DFT results

In2SbTe3 in P-3m1 | BEEF-vdW (remark: doubtful: it includes the strain energy of another functional's geometry) | ΔHf: -0.20 eV per atom
Sn2Ag2Au in Pmma | PET-OMat-S (machine-learned potential) | ΔHf: 0.00 eV per atom